Simulation summary

Calculations on the gas-phase reaction SiHCl3 + NH3 → SiCl3(NH2) + H2 with transition-state theory on PBE0-D3(BJ) (remark: not checked against measurements; the barrier from the reactants' complex may be much higher) yield a log10 of the rate per molecule in s⁻¹ under 100 Pa of the co-reactant (200 °C) of -12.9, a log10 of the rate per molecule in s⁻¹ under 100 Pa of the co-reactant (300 °C) of -10.2 and a log10 of the rate per molecule in s⁻¹ under 100 Pa of the co-reactant (400 °C) of -8.2.
Calculations on the gas-phase reaction MoOCl3 + H2 → Mo(O)HCl2 + HCl with transition-state theory on ωB97M-V//PBE0-D3(BJ) (remark: not checked against measurements) yield a log10 of the rate per molecule in s⁻¹ under 100 Pa of the co-reactant (200 °C) of -6.7, a log10 of the rate per molecule in s⁻¹ under 100 Pa of the co-reactant (300 °C) of -4.8 and a log10 of the rate per molecule in s⁻¹ under 100 Pa of the co-reactant (400 °C) of -3.5.
Calculations on the gas-phase reaction Sb(SiMe3)3 + HF → Sb(SiMe3)2F + SiHMe3 with transition-state theory on r²SCAN-D4//PBE0-D3(BJ) (remark: not checked against measurements; the barrier from the reactants' complex may be much higher) yield a log10 of the rate per molecule in s⁻¹ under 100 Pa of the co-reactant (200 °C) of -15.2, a log10 of the rate per molecule in s⁻¹ under 100 Pa of the co-reactant (300 °C) of -11.9 and a log10 of the rate per molecule in s⁻¹ under 100 Pa of the co-reactant (400 °C) of -9.6.
With transition-state theory on ωB97M(2)//PBE0-D3(BJ), we obtain for the gas-phase reaction SiMeCl3 + H2O → SiMeCl2(OH) + HCl (remark: not checked against measurements; the barrier from the reactants' complex may be much higher) a log10 of the rate per molecule in s⁻¹ under 100 Pa of the co-reactant (200 °C) of -6.7, a log10 of the rate per molecule in s⁻¹ under 100 Pa of the co-reactant (300 °C) of -5.1 and a log10 of the rate per molecule in s⁻¹ under 100 Pa of the co-reactant (400 °C) of -4.0.
Calculations on the gas-phase reaction Ir(MeCp)(chd) + H2O → Ir(OH)(chd) + MeCpH (chd: 1,3-cyclohexadiene) with transition-state theory on PBE0-D3(BJ) (remark: not checked against measurements; the saddle lies below the separated products; the barrier from the reactants' complex may be much higher) yield a log10 of the rate per molecule in s⁻¹ under 100 Pa of the co-reactant (200 °C) of -14.6, a log10 of the rate per molecule in s⁻¹ under 100 Pa of the co-reactant (300 °C) of -11.7 and a log10 of the rate per molecule in s⁻¹ under 100 Pa of the co-reactant (400 °C) of -9.6.
With transition-state theory on ωB97M(2)//PBE0-D3(BJ), we obtain for the gas-phase reaction SbMe3 + NH3 → SbMe2(NH2) + CH4 (remark: not checked against measurements; the barrier from the reactants' complex may be much higher) a log10 of the rate per molecule in s⁻¹ under 100 Pa of the co-reactant (200 °C) of -19.1, a log10 of the rate per molecule in s⁻¹ under 100 Pa of the co-reactant (300 °C) of -15.2 and a log10 of the rate per molecule in s⁻¹ under 100 Pa of the co-reactant (400 °C) of -12.4.
Calculations on the gas-phase reaction Ru(dmpd)2 + H2 → Ru(dmpd)H + Hdmpd (dmpd: 2,4-dimethylpentadienyl) with transition-state theory on PBE0-D3(BJ) (remark: not checked against measurements; the saddle lies below the separated products; oxidative addition wasn't searched) yield a log10 of the rate per molecule in s⁻¹ under 100 Pa of the co-reactant (200 °C) of -11.3, a log10 of the rate per molecule in s⁻¹ under 100 Pa of the co-reactant (300 °C) of -7.2 and a log10 of the rate per molecule in s⁻¹ under 100 Pa of the co-reactant (400 °C) of -4.4.
With transition-state theory on PBE0-D3(BJ), we obtain for the gas-phase reaction Co(acac)2 + H2 → CoH(acac) + Hacac (acac: acetylacetonato) (remark: not checked against measurements; the saddle lies below the separated products; oxidative addition wasn't searched) a log10 of the rate per molecule in s⁻¹ under 100 Pa of the co-reactant (200 °C) of -7.6, a log10 of the rate per molecule in s⁻¹ under 100 Pa of the co-reactant (300 °C) of -5.4 and a log10 of the rate per molecule in s⁻¹ under 100 Pa of the co-reactant (400 °C) of -3.9.
With transition-state theory on ωB97M-V//PBE0-D3(BJ), we obtain for the gas-phase reaction SiH3(NiPr2) + NH3 → SiH2(NH2)(NiPr2) + H2 (remark: not checked against measurements; the barrier from the reactants' complex may be much higher) a log10 of the rate per molecule in s⁻¹ under 100 Pa of the co-reactant (200 °C) of -15.4, a log10 of the rate per molecule in s⁻¹ under 100 Pa of the co-reactant (300 °C) of -12.4 and a log10 of the rate per molecule in s⁻¹ under 100 Pa of the co-reactant (400 °C) of -10.3.
With transition-state theory on r²SCAN-D4//PBE0-D3(BJ), we obtain for the gas-phase reaction HfCl4 + NH3 → HfCl3(NH2) + HCl (remark: not checked against measurements; the saddle lies below the separated products; the barrier from the reactants' complex may be much higher) a log10 of the rate per molecule in s⁻¹ under 100 Pa of the co-reactant (200 °C) of -3.9, a log10 of the rate per molecule in s⁻¹ under 100 Pa of the co-reactant (300 °C) of -2.6 and a log10 of the rate per molecule in s⁻¹ under 100 Pa of the co-reactant (400 °C) of -1.7.
With transition-state theory on ωB97M(2)//PBE0-D3(BJ), we obtain for the gas-phase reaction Rh(Me-amd)(CO)2 + NH3 → Rh(NH2)(CO)2 + HMe-amd (Me-amd: N,N'-dimethylacetamidinato) (remark: not checked against measurements; the saddle lies below the separated products; the reactants first form a complex; the barrier from the reactants' complex may be much higher) a log10 of the rate per molecule in s⁻¹ under 100 Pa of the co-reactant (200 °C) of -7.1, a log10 of the rate per molecule in s⁻¹ under 100 Pa of the co-reactant (300 °C) of -4.3 and a log10 of the rate per molecule in s⁻¹ under 100 Pa of the co-reactant (400 °C) of -2.3.
With transition-state theory on r²SCAN-D4//PBE0-D3(BJ), we obtain for the gas-phase reaction WO2I2 + SiH4 → WO2HI + SiH3I (remark: not checked against measurements) a log10 of the rate per molecule in s⁻¹ under 100 Pa of the co-reactant (200 °C) of -9.5, a log10 of the rate per molecule in s⁻¹ under 100 Pa of the co-reactant (300 °C) of -7.3 and a log10 of the rate per molecule in s⁻¹ under 100 Pa of the co-reactant (400 °C) of -5.8.
Calculations on the gas-phase reaction IrCp(CO)2 + NH3 → Ir(NH2)(CO)2 + CpH with transition-state theory on PBE0-D3(BJ) (remark: not checked against measurements; the saddle lies below the separated products; the barrier from the reactants' complex may be much higher) yield a log10 of the rate per molecule in s⁻¹ under 100 Pa of the co-reactant (200 °C) of -10.2, a log10 of the rate per molecule in s⁻¹ under 100 Pa of the co-reactant (300 °C) of -8.1 and a log10 of the rate per molecule in s⁻¹ under 100 Pa of the co-reactant (400 °C) of -6.5.
Calculations on the gas-phase reaction MoBr4 + NH3 → MoBr3(NH2) + HBr with transition-state theory on PBE0-D3(BJ) (remark: not checked against measurements; the barrier from the reactants' complex may be much higher) yield a log10 of the rate per molecule in s⁻¹ under 100 Pa of the co-reactant (200 °C) of -3.5, a log10 of the rate per molecule in s⁻¹ under 100 Pa of the co-reactant (300 °C) of -2.3 and a log10 of the rate per molecule in s⁻¹ under 100 Pa of the co-reactant (400 °C) of -1.4.
With transition-state theory on ωB97M(2)//PBE0-D3(BJ), we obtain for the gas-phase reaction TiCp2Me2 + NH3 → TiCpMe2(NH2) + CpH (remark: not checked against measurements; the barrier from the reactants' complex may be much higher) a log10 of the rate per molecule in s⁻¹ under 100 Pa of the co-reactant (200 °C) of -15.0, a log10 of the rate per molecule in s⁻¹ under 100 Pa of the co-reactant (300 °C) of -11.8 and a log10 of the rate per molecule in s⁻¹ under 100 Pa of the co-reactant (400 °C) of -9.6.
Calculations on the gas-phase reaction Co(acac)(cod) + H2 → CoH(cod) + Hacac (acac: acetylacetonato, cod: 1,5-cyclooctadiene) with transition-state theory on PBE0-D3(BJ) (remark: not checked against measurements; the saddle lies below the separated products; a ground state's spin is unsure; oxidative addition wasn't searched) yield a log10 of the rate per molecule in s⁻¹ under 100 Pa of the co-reactant (200 °C) of -7.9, a log10 of the rate per molecule in s⁻¹ under 100 Pa of the co-reactant (300 °C) of -5.1 and a log10 of the rate per molecule in s⁻¹ under 100 Pa of the co-reactant (400 °C) of -3.8.
With transition-state theory on CCSD(T)//PBE0-D3(BJ), we obtain for the gas-phase reaction Nb(OEt)5 + H2 → NbH(OEt)4 + EtOH (remark: not checked against measurements; the saddle lies below the separated products) a log10 of the rate per molecule in s⁻¹ under 100 Pa of the co-reactant (200 °C) of -8.9, a log10 of the rate per molecule in s⁻¹ under 100 Pa of the co-reactant (300 °C) of -6.8 and a log10 of the rate per molecule in s⁻¹ under 100 Pa of the co-reactant (400 °C) of -5.3.
Calculations on the gas-phase reaction AsH2(tBu) + HF → AsH(tBu)F + H2 with transition-state theory on ωB97M(2)//PBE0-D3(BJ) (remark: not checked against measurements; the barrier from the reactants' complex may be much higher) yield a log10 of the rate per molecule in s⁻¹ under 100 Pa of the co-reactant (200 °C) of -19.8, a log10 of the rate per molecule in s⁻¹ under 100 Pa of the co-reactant (300 °C) of -15.8 and a log10 of the rate per molecule in s⁻¹ under 100 Pa of the co-reactant (400 °C) of -13.0.
Calculations on the gas-phase reaction Al(OEt)3 + H2O → Al(OH)(OEt)2 + EtOH with transition-state theory on CCSD(T)//PBE0-D3(BJ) (remark: not checked against measurements; the saddle lies below the separated products; the reactants first form a complex; the barrier from the reactants' complex may be much higher) yield a log10 of the rate per molecule in s⁻¹ under 100 Pa of the co-reactant (400 °C) of 6.4.
Calculations on the gas-phase reaction Te(OiPr)2 + NH3 → Te(NH2)(OiPr) + iPrOH with transition-state theory on ωB97M(2)//PBE0-D3(BJ) (remark: not checked against measurements; the barrier from the reactants' complex may be much higher) yield a log10 of the rate per molecule in s⁻¹ under 100 Pa of the co-reactant (200 °C) of -7.5, a log10 of the rate per molecule in s⁻¹ under 100 Pa of the co-reactant (300 °C) of -5.8 and a log10 of the rate per molecule in s⁻¹ under 100 Pa of the co-reactant (400 °C) of -4.6.
With transition-state theory on CCSD(T)//PBE0-D3(BJ), we obtain for the gas-phase reaction ScEt3 + NH3 → ScEt2(NH2) + C2H6 (remark: not checked against measurements; the reactants first form a complex; the barrier from the reactants' complex may be much higher) a log10 of the rate per molecule in s⁻¹ under 100 Pa of the co-reactant (300 °C) of 6.4 and a log10 of the rate per molecule in s⁻¹ under 100 Pa of the co-reactant (400 °C) of 5.9.
Calculations on the gas-phase reaction MoCpMe(CO)3 + H2 → MoHMe(CO)3 + CpH with transition-state theory on ωB97M(2)//PBE0-D3(BJ) (remark: not checked against measurements; the saddle lies below the separated products; oxidative addition wasn't searched) yield a log10 of the rate per molecule in s⁻¹ under 100 Pa of the co-reactant (200 °C) of -24.1, a log10 of the rate per molecule in s⁻¹ under 100 Pa of the co-reactant (300 °C) of -19.1 and a log10 of the rate per molecule in s⁻¹ under 100 Pa of the co-reactant (400 °C) of -15.6.
Calculations on the gas-phase reaction GaBr3 + HF → GaFBr2 + HBr with transition-state theory on r²SCAN-D4//PBE0-D3(BJ) (remark: not checked against measurements; the saddle lies below the separated products; the barrier from the reactants' complex may be much higher) yield a log10 of the rate per molecule in s⁻¹ under 100 Pa of the co-reactant (200 °C) of 2.4, a log10 of the rate per molecule in s⁻¹ under 100 Pa of the co-reactant (300 °C) of 2.6 and a log10 of the rate per molecule in s⁻¹ under 100 Pa of the co-reactant (400 °C) of 2.7.
Calculations on the gas-phase reaction GaBr3 + NH3 → GaBr2(NH2) + HBr with transition-state theory on ωB97M(2)//ωB97M-V (remark: not checked against measurements; the saddle lies below the separated products; the barrier from the reactants' complex may be much higher) yield a log10 of the rate per molecule in s⁻¹ under 100 Pa of the co-reactant (200 °C) of -3.1, a log10 of the rate per molecule in s⁻¹ under 100 Pa of the co-reactant (300 °C) of -2.0 and a log10 of the rate per molecule in s⁻¹ under 100 Pa of the co-reactant (400 °C) of -1.3.
Calculations on the gas-phase reaction YI3 + H2O → YI2(OH) + HI with transition-state theory on PBE0-D3(BJ) (remark: not checked against measurements; the saddle lies below the separated products; the reactants first form a complex; the barrier from the reactants' complex may be much higher) yield a log10 of the rate per molecule in s⁻¹ under 100 Pa of the co-reactant (200 °C) of 4.0, a log10 of the rate per molecule in s⁻¹ under 100 Pa of the co-reactant (300 °C) of 4.6 and a log10 of the rate per molecule in s⁻¹ under 100 Pa of the co-reactant (400 °C) of 4.9.
With transition-state theory on CCSD(T)//PBE0-D3(BJ), we obtain for the gas-phase reaction SiH2Me2 + H2O → SiH2Me(OH) + CH4 (remark: not checked against measurements; the barrier from the reactants' complex may be much higher) a log10 of the rate per molecule in s⁻¹ under 100 Pa of the co-reactant (200 °C) of -19.0, a log10 of the rate per molecule in s⁻¹ under 100 Pa of the co-reactant (300 °C) of -15.2 and a log10 of the rate per molecule in s⁻¹ under 100 Pa of the co-reactant (400 °C) of -12.5.
With transition-state theory on ωB97M-V//PBE0-D3(BJ), we obtain for the gas-phase reaction ZnH2 + NH3 → ZnH(NH2) + H2 (remark: not checked against measurements; the barrier from the reactants' complex may be much higher) a log10 of the rate per molecule in s⁻¹ under 100 Pa of the co-reactant (200 °C) of -7.3, a log10 of the rate per molecule in s⁻¹ under 100 Pa of the co-reactant (300 °C) of -5.2 and a log10 of the rate per molecule in s⁻¹ under 100 Pa of the co-reactant (400 °C) of -3.8.
With transition-state theory on PBE0-D3(BJ), we obtain for the gas-phase reaction SiMe3Cl + HF → SiMe3F + HCl (remark: not checked against measurements; the barrier from the reactants' complex may be much higher) a log10 of the rate per molecule in s⁻¹ under 100 Pa of the co-reactant (200 °C) of -8.8, a log10 of the rate per molecule in s⁻¹ under 100 Pa of the co-reactant (300 °C) of -6.7 and a log10 of the rate per molecule in s⁻¹ under 100 Pa of the co-reactant (400 °C) of -5.3.
With transition-state theory on r²SCAN-D4//PBE0-D3(BJ), we obtain for the gas-phase reaction Ru(acac)3 + H2O → Ru(OH)(acac)2 + Hacac (acac: acetylacetonato) (remark: not checked against measurements; the saddle lies below the separated products; the barrier from the reactants' complex may be much higher) a log10 of the rate per molecule in s⁻¹ under 100 Pa of the co-reactant (200 °C) of -7.5, a log10 of the rate per molecule in s⁻¹ under 100 Pa of the co-reactant (300 °C) of -5.8 and a log10 of the rate per molecule in s⁻¹ under 100 Pa of the co-reactant (400 °C) of -4.6.
Calculations on the gas-phase reaction SiH3(NEt2) + NH3 → SiH3(NH2) + HNEt2 with transition-state theory on r²SCAN-D4//PBE0-D3(BJ) (remark: not checked against measurements; the barrier from the reactants' complex may be much higher) yield a log10 of the rate per molecule in s⁻¹ under 100 Pa of the co-reactant (200 °C) of -9.1, a log10 of the rate per molecule in s⁻¹ under 100 Pa of the co-reactant (300 °C) of -7.2 and a log10 of the rate per molecule in s⁻¹ under 100 Pa of the co-reactant (400 °C) of -5.9.
Calculations on the gas-phase reaction SeEt2 + HF → SeEtF + C2H6 with transition-state theory on CCSD(T)//PBE0-D3(BJ) (remark: not checked against measurements; the barrier from the reactants' complex may be much higher) yield a log10 of the rate per molecule in s⁻¹ under 100 Pa of the co-reactant (200 °C) of -31.3, a log10 of the rate per molecule in s⁻¹ under 100 Pa of the co-reactant (300 °C) of -25.2 and a log10 of the rate per molecule in s⁻¹ under 100 Pa of the co-reactant (400 °C) of -20.9.
Calculations on the gas-phase reaction GeI4 + H2O → GeI3(OH) + HI with transition-state theory on ωB97M-V//PBE0-D3(BJ) (remark: not checked against measurements; the barrier from the reactants' complex may be much higher) yield a log10 of the rate per molecule in s⁻¹ under 100 Pa of the co-reactant (200 °C) of -8.2, a log10 of the rate per molecule in s⁻¹ under 100 Pa of the co-reactant (300 °C) of -6.2 and a log10 of the rate per molecule in s⁻¹ under 100 Pa of the co-reactant (400 °C) of -4.8.